We ran r²SCAN on CdMg5O6 [P4/mmm] and found that its E_form is -2.66 eV/atom.
We ran HSE06+D3(BJ) on SnCu2Cl6 [R3] and found that its E_form is -0.89 eV/atom.
When Sn3Se2Te [P2_1/m] is calculated with MACE-MPA-0 (machine-learned potential), the E_form is -0.39 eV/atom.
We ran RPA@r2SCAN on W3TaTi2 [Cmmm] and found that its E_form is 0.09 eV/atom.